Calculated properties

BaCu₈As₄ [I4/m] by DFT (r2SCAN) → formation energy -0.3 eV/atom